Computed values

Hf$_{0.5}$Zr$_{0.5}$O$_2$ in the polar orthorhombic Pca2_1 structure with Y replacing 6.25% and Ge replacing 3.12% of the cations, charge-balanced by vacancies on 1.56% of the O sites, relaxed lattice parameters and positions (zero stress), one Zr$_{15}$Hf$_{14}$Y$_2$GeO$_{63}$ SQS, no configurational averaging
functional: r²SCAN+rVV10
volume per cation: 33.79 Å3
avg. polar displacement of anions vs. ideal fluorite lattice sites: 0.251 Å